First-principles data

When tetragonal AgFe<sub>2</sub>GaTe<sub>4</sub> (silver iron gallium telluride) (space group No. 121) is calculated with r2SCAN+rVV10, the Bader partial charge averaged over Ag sites is 0.12 e, the Bader partial charge averaged over Fe sites is 0.73 e, the Bader partial charge averaged over Ga sites is 0.67 e and the Bader partial charge averaged over Te sites is -0.56 e.

We ran r2SCAN on rhombohedral intermetallic Sc<sub>3</sub>WRu<sub>4</sub> (space group No. 166) and found that its formation enthalpy is -0.54 eV per atom.

When trigonal MnScIrO<sub>6</sub> (manganese scandium iridium oxide) (space group No. 163) is calculated with r2SCAN+U, the computed band gap in the semiconducting spin channel is 2.03 eV.

When monoclinic intermetallic Ti<sub>4</sub>Co<sub>2</sub>Zn<sub>5</sub> (space group No. 10) is calculated with r2SCAN, the Ti–Co nearest-neighbor distance is 2.39 Å, the shortest Zn–Zn distance is 2.47 Å and the Co–Zn nearest-neighbor distance is 2.51 Å.

When hexagonal Hf<sub>2</sub>Fe<sub>3</sub>Ge (hafnium iron germanide) (space group No. 194) is calculated with r2SCAN, the modulus of the Hf atomic spin moment with SO coupling is 0.49 μB, the modulus of the Fe atomic spin moment with SO coupling is 2.19 μB and the net spin moment μ<sub>S</sub> from a spin-orbit calculation is 4.61 μB per formula unit.

When tetragonal Al<sub>2</sub>SiO (space group No. 122) is calculated with r2SCAN, the real part of the dielectric function at 633 nm is 16 and the Im(ε) at 633 nm is 17.

When tetragonal ZnFeGeO<sub>4</sub> (space group No. 91) is calculated with r2SCAN+U, the Ge–O nearest-neighbor distance is 1.88 Å, the Zn–O nearest-neighbor distance is 1.98 Å and the Fe–O nearest-neighbor distance is 2.10 Å.

We ran r2SCAN shifted to the HSE06 gap on Sr3(BO3)As (space group P63/mmc) and found that its photon energy at which the direct absorption coefficient reaches 1 μm⁻¹ is 2.98 eV, its computed absorption onset energy minus bandgap is 0.21 eV, its photon energy at which the direct absorption coefficient reaches 10 μm⁻¹ is 3.22 eV, its direct-transition absorption coefficient α(589 nm) is 0.00 per μm and its ideal PCE at 0.5 μm absorber thickness (direct transitions only) is 4.4 %.

When tetragonal CdSb<sub>2</sub> (cadmium antimonide) (space group No. 96) is calculated with r2SCAN+rVV10, the ΔE<sub>hull</sub> is 37 meV/atom, the atomization energy per atom is 2.32 eV per atom, the mass density is 5.58 g/cc and the formation energy E<sub>f</sub> calculated with spin–orbit coupling (SOC) is -0.018 eV per atom.

When Zr2TiAuO (space group P4/mmm) is calculated with r2SCAN, the modulus of the Ti atomic spin moment with SO coupling is 0.81 μB.

We ran r2SCAN on HfZr12In3 (space group P4/mmm) and found that its reflectance (λ = 450 nm) is 54 %, its reflectance (λ = 550 nm) is 57 %, its reflectance (λ = 633 nm) is 59 % and its reflectance (λ = 650 nm) is 59 %.

We ran r2SCAN on Sc2HfAs3 (space group I4/mmm) and found that its resistivity–mean free path product along the worst axis is 20.2 ×10⁻¹⁶ Ω m².

We ran r2SCAN on YPdIn2 (space group Cmcm) and found that its mean atoms-in-molecules (AIM) basin volume for Y is 17.0 Å3, its mean atoms-in-molecules (AIM) basin volume for Pd is 23.5 Å3 and its mean atoms-in-molecules (AIM) basin volume for In is 23.8 Å3.

We ran r2SCAN+rVV10 on RbGaAs (space group C2/m) and found that its conduction-band effective mass along b is 0.14 m0, its electron effective mass at 3° from [10−1] is 0.27 m0 and its electron effective mass at 15° from [101] is 0.43 m0.

When trigonal Tl<sub>3</sub>Mn<sub>2</sub>SnCl<sub>9</sub> (thallium manganese tin chloride) (space group No. 164) is calculated with r2SCAN+U+rVV10, the density of states effective mass for electrons is 1.1 m0, the N<sub>C</sub> (300 K) is 3.1e+19 cm⁻³, the E(next same-spin CB) − E(lowest CB) is 0.08 eV, the hole effective mass is 1.7 m0, the m<sub>h</sub>* (DOS) is 2.6 m0 and the effective DOS N<sub>v</sub> (T = 300 K) is 1e+20 cm⁻³.

When monoclinic K<sub>2</sub>Nd<sub>2</sub>PaSe<sub>6</sub> (potassium neodymium protactinium selenide) (space group No. 12) is calculated with r2SCAN+rVV10 shifted to the HSE06 gap, the long-wavelength refractive index is 2.21, the clamped-ion dielectric permittivity ε(∞) is 4.87, the index of refraction n for 589 nm light is 2.46, the optical birefringence (λ → ∞) is 0.195, the double refraction for 589 nm light is 0.421 and the photon energy at which the direct absorption coefficient reaches 1 μm⁻¹ is 2.07 eV.

We ran r2SCAN on Tb2InGe2 (space group P4/mbm) and found that its C<sub>11</sub> is 104 GPa, its C<sub>12</sub> is 53.6 GPa, its C<sub>13</sub> is 55.6 GPa, its C<sub>33</sub> is 140 GPa, its C<sub>44</sub> is 55.8 GPa and its C<sub>66</sub> is 25.8 GPa.

We ran r2SCAN on Sc2Au (space group P-62m) and found that its DOS at E<sub>F</sub> with SOC is 0.59 per eV per atom.

When tetragonal perovskite CsSrCl<sub>3</sub> is calculated with HSE06, the computed minimum direct band gap is 6.67 eV and the computed E<sub>gap</sub> with SO coupling is 6.60 eV.

When tetragonal intermetallic Sc<sub>3</sub>Ni<sub>2</sub>Au (space group No. 123) is calculated with r2SCAN, the bare intraband plasma frequency ħω_p is 6.09 eV, the lowest bare plasma energy over all polarisations is 5.54 eV, the position of the lowest plasmon resonance is 12.60 eV, the localized surface plasmon resonance quality factor −ε<sub>1</sub>/ε<sub>2</sub> at 633 nm is 0.17, the solar absorptance of an opaque sample is 40 % and the luminous transmittance of a 10 nm thick film is 50 %.

We ran r2SCAN on Sc2HfFe (space group Pnma) and found that its DOS at E<sub>F</sub> with SOC is 0.75 per eV per atom and its E<sub>coh</sub> with spin-orbit coupling is 4.60 eV per atom.

We ran r2SCAN+U on triclinic Cr<sub>2</sub>Ti<sub>3</sub>Sn(PO<sub>4</sub>)<sub>6</sub> (space group No. 1) and found that its Sn 5p electron count per atom (filled states) is 0.9, its centroid of the occupied Sn 5p PDOS (E<sub>VBM</sub> = 0) is -8.53 eV, its P 3p electron count per atom (filled states) is 1.0, its centroid of the occupied P 3p PDOS (E<sub>VBM</sub> = 0) is -7.82 eV, its O 2p electron count per atom (filled states) is 5.0 and its centroid of the occupied O 2p PDOS (E<sub>VBM</sub> = 0) is -5.56 eV.

When rhombohedral RbYbO<sub>2</sub> (rubidium ytterbium oxide) (space group No. 166) is calculated with r2SCAN, the mean atoms-in-molecules (AIM) basin volume for Rb is 22.3 Å3, the mean atoms-in-molecules (AIM) basin volume for Yb is 12.7 Å3 and the mean atoms-in-molecules (AIM) basin volume for O is 15.3 Å3.

When monoclinic GeNTe (space group No. 8) is calculated with r2SCAN+rVV10 shifted to the HSE06 gap, the long-wavelength refractive index is 2.72, the clamped-ion dielectric permittivity ε(∞) is 7.42, the index of refraction n for 589 nm light is 3.15, the optical birefringence (λ → ∞) is 0.471, the double refraction for 589 nm light is 0.679 and the photon energy at which the direct absorption coefficient reaches 1 μm⁻¹ is 2.38 eV.

When Ag2PbPuBr8 (space group P-1) is calculated with r2SCAN+rVV10, the effective mass of electrons is 29.00 m0.

When K3RhCl6 (space group P21/c, no. 14) is calculated with r2SCAN+rVV10, the formation enthalpy is -1.78 eV per atom.

We ran r2SCAN on tetragonal intermetallic MgIn<sub>12</sub>Bi<sub>3</sub> (space group No. 123) and found that its bare intraband plasma frequency ħω_p is 5.75 eV, its lowest bare plasma energy over all polarisations is 5.56 eV, its position of the lowest plasmon resonance is 11.16 eV, its localized surface plasmon resonance quality factor −ε<sub>1</sub>/ε<sub>2</sub> at 633 nm is 1.4, its solar absorptance of an opaque sample is 15 % and its luminous transmittance of a 10 nm thick film is 14 %.

We ran r2SCAN on monoclinic intermetallic Y<sub>2</sub>Ru<sub>2</sub>Sn (space group No. 15) and found that its volume-normalized absorption cross section of a small nanosphere in water (400–700 nm) is 13 μm²/μm³ and its volume-normalized absorption cross section of a small nanosphere in water (700–1350 nm) is 4.0 μm²/μm³.

When monoclinic intermetallic Ca<sub>4</sub>Pd<sub>2</sub>Ga<sub>3</sub> (space group No. 12) is calculated with r2SCAN, the Pd 4d electron count per atom (filled states) is 9.4, the normalized first moment of the occupied Pd 4d projected density of states about E<sub>F</sub> is -3.55 eV, the Ga 4s electron count per atom (filled states) is 1.5, the normalized first moment of the occupied Ga 4s projected density of states about E<sub>F</sub> is -6.16 eV, the Ga 4p electron count per atom (filled states) is 2.7 and the normalized first moment of the occupied Ga 4p projected density of states about E<sub>F</sub> is -2.23 eV.

When NaPr2RuO6 (space group P21/c) is calculated with r2SCAN, the net moment of the non-4f electrons is 0.00 μB per formula unit.

We ran r2SCAN on orthorhombic intermetallic ScMnPdPt (space group No. 47) and found that its density of electronic states at ε<sub>F</sub> is 0.47 per eV per atom.

We ran HSE06 on Ti2Se3 (space group C2/m) and found that its max abs(m) in Ti atomic spheres is 0.81 μB.